Calculated properties

Task: estimate the RPBE result for Ti substituting for Al at the (112)[1-10] symmetric tilt grain boundary in θ-CuAl2 (1.21 solute atoms per nm²) (remark: not checked against measurements; may include another fault beside the boundary; a lower structure may exist).
Answer: segregation energy from the same sort of site in bulk CuAl2 (negative if bound) (most stable site) -0.43 eV